Calculated properties

crystal & space group & system & experiment & theory & remark & result \\
\hline
Ga4SiO8 & C2/m & at 1.5 GPa & - & PBEsol & doubtful & hole effective mass mh* harmonically averaged over directions 3.966 m_e \\
Y4InN5 & R-3m & - & - & PBEsol & - & hole effective mass mh* harmonically averaged over directions 0.446 m_e \\
LaYBr3Cl3 & P-6 & (0001)-plane biaxial strain: +0.75% & - & LDA & doubtful & hole effective mass mh* harmonically averaged over directions 0.998 m_e \\
SnSiC2 & P6_3mc & [1-100], [0001] shear strain component = +4.5% & - & LDA & - & hole effective mass mh* harmonically averaged over directions 0.479 m_e \\
trirutile zinc tantalate & - & - & - & LDA & - & hole effective mass mh* harmonically averaged over directions 1.861 m_e \\
cadmium gallium oxide & I-4 & at 4 GPa & - & r2SCAN & - & hole effective mass mh* harmonically averaged over directions 0.851 m_e \\
GaAlN2 & P3m1 & under uniaxial strain of -2% in the [1-100] direction & - & GLLB-SC & - & hole effective mass mh* harmonically averaged over directions 0.624 m_e \\
disilver selenide & Pn-3m & - & Ag2Se (P212121): hole mass 0.54 m_e & r2SCAN & - & hole effective mass mh* harmonically averaged over directions 0.793 m_e; second-order elastic constant C11 41.37 GPa; second-order elastic constant C12 42.03 GPa; second-order elastic constant C44 -1.48 GPa \\
BeSO4 & I-4 & - & - & LDA & doubtful & hole effective mass mh* harmonically averaged over directions 4.748 m_e \\
Cd3ZnS4 & Cm & +2.4% uniaxial strain along [100] & - & PBEsol & - & hole effective mass mh* harmonically averaged over directions 0.345 m_e; energy relative to the unstrained structure 2.374 meV/atom; σ (uniaxial, tension positive) 1.449 GPa \\
SnGeN2 & Ima2 & (001)-plane biaxial strain: -0.75% & - & PBEsol & - & hole effective mass mh* harmonically averaged over directions 0.570 m_e; energy relative to the unstrained structure 1.313 meV/atom; average in-plane normal stress (+ tensile, − compressive) -1.865 GPa \\
Sc2AlGaO6 & Cm & +2.4% biaxial strain in the (010) plane, other dimensions held & - & rSCAN & doubtful & hole effective mass mh* harmonically averaged over directions 3.151 m_e \\
In2Al3P3As2 & R3m & (0001)-plane biaxial strain: +0.8% & - & RPBE & - & hole effective mass mh* harmonically averaged over directions 0.219 m_e; energy relative to the unstrained structure 1.364 meV/atom; average in-plane normal stress (+ tensile, − compressive) 1.089 GPa \\
BaO6BrCl & Cc & +2.4% biaxial strain in the (010) plane, other dimensions held & - & PBEsol & doubtful & hole effective mass mh* harmonically averaged over directions 5.573 m_e \\
Cd2ZnCl6 & C2/m & - & - & LDA & doubtful & hole effective mass mh* harmonically averaged over directions 1.574 m_e \\
SrCaTi2O6 & Cmmm & with the lattice vectors of SrCaZr2O6 & - & r2SCAN+D3(BJ)-ATM & - & hole effective mass mh* harmonically averaged over directions 1.290 m_e \\